Calculated properties

[SevenNet-l3i5+D3(BJ) (machine-learned potential)] Ga4TeSeS2 (P3m1): isotropic shear modulus μ (Hill approximation) = 10.26 GPa, Hill-averaged Young's modulus = 27.37 GPa, elastic tensor component C11 = 60.04 GPa, elastic tensor component C12 = 25.31 GPa, elastic tensor component C13 = 12.76 GPa, elastic tensor component C33 = 37.36 GPa
[DFT (PBEsol)] ZnS (P6_3mc), under biaxial strain of +1% in the (0001) plane: effective mass of electrons = 0.17 m₀; vs expt.: unstrained ZnS (phase not stated): electron mass = 0.28 m_e (300 K)
[DFT (PBEsol)] Sn2Ge2Se5S3, two-dimensional crystal, both in-plane lattice constants changed by -2.4%: energy relative to the unstrained structure = 14.30 meV/atom, average in-plane stress σ2D (+ tensile, − compressive) = -2.591 N/m
[MACE-MPA-0 (machine-learned potential)] vacancy-ordered double perovskite Cs2SnBr6 (Fm-3m): mean atomic volume = 40 A^3/atom
[DFT (PBEsol)] Ga6SbAs5 (P3m1): unit cell dimension a = 4.062 Å, c lattice constant = 20.11 Å, density ρ = 5.285 g/cm3, mean nearest-neighbour distance = 2.482 Å, distance from antimony to the closest atom in its first coordination shell = 2.571 Å, longest Sb–X distance (X = first-shell neighbor) = 2.651 Å
[DFT (PBE)] wurtzite AlAs (P63mc): minimum optical phonon frequency ω_min at the Γ point (imaginary modes negative) = 70.73 cm-1, direction-averaged optical dielectric constant = 9.489; vs expt.: AlAs (F-43m): electronic permittivity = 8.5
[DFT (PBEsol)] W2MoN3 (P-6m2), under biaxial strain of +2% in the (0001) plane: unit cell dimension a = 2.901 Å, c lattice constant = 8.474 Å, density ρ = 13.60 g/cm3, mean nearest-neighbour distance = 2.170 Å, distance from tungsten to the closest atom in its first coordination shell = 2.149 Å, longest W–X distance (X = first-shell neighbor) = 2.195 Å
[PET-MAD-S 1.6 (machine-learned potential)] Pt3Al (Pm-3m): mean atomic volume = 15 A^3/atom
[vdW-DF-C09] CoCu3 (Cmmm): density of states within about 0.2 eV of the Fermi energy = 0.713 states/eV per atom, mean Fermi velocity ⟨vF⟩ = 3.872 10⁵ m/s, spin polarization near the Fermi level = -51.43 %, maximum local spin moment = 1.479 μB
[PET-OMat-S (machine-learned potential)] In4Al2N3P3 (Cm), [010], [100] shear strain component = +4.5%: energy relative to the unstrained structure = 4.629 meV/atom, shear component of the stress tensor = 1.712 GPa
[MACE-MPA-0 (machine-learned potential)] Ag2AuSn (Pm): mean atomic volume = 20 A^3/atom
[PBE+D2] Ti4C3N (Pm-3m): mean atomic volume = 10 A^3/atom
[DFT (PBEsol)] MoW3S2Se6, two-dimensional crystal, both in-plane lattice constants changed by +1%: effective mass of electrons = 0.39 m₀
[DFT (PBE)] In3Ga3WO12 (R3), under biaxial strain of -1% in the (0001) plane: unit cell dimension a = 9.376 Å, c lattice constant = 8.751 Å, density ρ = 6.950 g/cm3, mean nearest-neighbour distance = 1.962 Å, distance from indium to the closest atom in its first coordination shell = 2.131 Å, longest In–X distance (X = first-shell neighbor) = 2.606 Å
[DFT (LDA)] SnAsSe3, two-dimensional crystal, uniaxially strained in-plane by +2.4%, normal to a shortest lattice vector: ionisation energy = 5.3 eV
[PBEsol+SOC] CaCdZn2O4 (Amm2), +3% biaxial strain in the (010) plane: theoretical Eg^dir = 0.631 eV